Computed values

We ran B3PW91 on Li₄AgBr₅ (#160) and found that its computed VBM–CBM gap is 4.17 eV.